First-principles data

* HfZrO4 (Pc), Y on Hf's site, polar orthorhombic phase, Hf and Zr in alternate (001) planes, charge +1, spin 1, about C1 symmetry, nucleus: O with 2 Hf at 2.06 to 2.12 Å and 1 Zr at 2.19 Å, 2.72 Å from the atom with the most spin: HSE06 hybrid DFT (remark: a lower, rearranged state exists; the defect's images may have set the spin's place) p-projected spin magnetization within the atom's PAW sphere 0.033 electrons
* alpha-Al2O3 (R-3c), hafnium substituting for aluminum paired with carbon substituting for oxygen, charge 0, spin 1/2, about C1 symmetry, nucleus: O with 4 Al at 1.85 to 2.01 Å, 2.67 Å from the atom with the most spin: HSE06 hybrid DFT p-projected spin magnetization within the atom's PAW sphere 0.022 electrons
* wurtzite AlN, lithium substituting for aluminum, charge -1, spin 1/2, about C3v symmetry, nucleus: N with 3 Al at 1.89 Å and 1 Li at 2.37 Å, with the most spin: HSE06 hybrid DFT p-projected spin magnetization within the atom's PAW sphere 0.486 electrons
* cubic Y2O3, interstitial hydrogen atom paired with calcium substituting for yttrium, charge -1, spin 1/2, on the Y site with 6 O at a mean 2.28 Å, about C1 symmetry, nucleus: O with 4 Y at 2.25 to 2.32 Å, 2.76 Å from the atom with the most spin: HSE06 hybrid DFT (remark: this charge is never the stable one) p-projected spin magnetization within the atom's PAW sphere 0.020 electrons
* rutile GeO2, arsenic substituting for germanium, charge 0, spin 1/2, about D2h symmetry, nucleus: O with 3 Ge at 1.88 to 1.89 Å, 4.35 Å from the atom with the most spin, mean of 2 alike: HSE06 hybrid DFT (remark: this charge is never the stable one) p-projected spin magnetization within the atom's PAW sphere 0.008 electrons
* B1 MgO, oxygen monovacancy paired with boron substituting for magnesium, charge 0, spin 1/2, about Cs symmetry, nucleus: O with 1 B at 1.50 Å and 5 Mg at 2.09 to 2.40 Å, 1.5 Å from the atom with the most spin, mean of 2 alike: HSE06 hybrid DFT p-projected spin magnetization within the atom's PAW sphere 0.014 electrons
* β-Ga2O3, zinc substituting for gallium paired with fluorine substituting for oxygen, charge +1, spin 1/2, on the Ga site with 4 O at a mean 1.84 Å and the O site with 3 Ga at a mean 1.91 Å, about C1 symmetry, nucleus: O with 2 Ga at 1.90 to 2.03 Å and 1 Zn at 1.96 Å, with the most spin: HSE06 hybrid DFT p-projected spin magnetization within the atom's PAW sphere 0.568 electrons
* baddeleyite (ZrO2), oxygen monovacancy paired with niobium substituting for zirconium, charge -1, spin 1, on the O site with 4 Zr at a mean 2.21 Å, about C1 symmetry, nucleus: O with 3 Zr at 2.05 to 2.15 Å, 3.58 Å from the atom with the most spin: HSE06 hybrid DFT p-projected spin magnetization within the atom's PAW sphere 0.012 electrons
* monoclinic HfO2, aluminum substituting for hafnium paired with aluminum substituting for hafnium, charge -1, spin 1/2, about C1 symmetry, nucleus: O with 1 Al at 1.85 Å and 2 Hf at 2.17 to 2.20 Å, 2.38 Å from the atom with the most spin: HSE06 hybrid DFT (remark: this charge is never the stable one) p-projected spin magnetization within the atom's PAW sphere 0.164 electrons
* α-quartz SiO2 (P3221), interstitial potassium atom paired with carbon substituting for silicon, charge 0, spin 1/2, about C1 symmetry, nucleus: O with 1 C at 1.37 Å, 1 Si at 1.64 Å and 1 K at 2.48 Å, 1.37 Å from the atom with the most spin: HSE06 hybrid DFT p-projected spin magnetization within the atom's PAW sphere 0.061 electrons
* wurtzite GaN, gallium monovacancy paired with manganese substituting for gallium, charge +1, spin 2, about C1 symmetry, nucleus: N with 3 Ga at 1.93 Å, 5.13 Å from the atom with the most spin: HSE06 hybrid DFT (remark: a state with opposed spins is lower; the ground state is unsure) p-projected spin magnetization within the atom's PAW sphere 0.529 electrons
* hexagonal La2O3, silicon substituting for lanthanum paired with nitrogen substituting for oxygen, charge +3, spin 1/2, on the O site with 4 La at a mean 2.39 Å, about C1 symmetry, nucleus: O with 1 N at 1.36 Å and 4 La at 2.71 to 3.03 Å, 1.36 Å from the atom with the most spin: HSE06 hybrid DFT p-projected spin magnetization within the atom's PAW sphere 0.224 electrons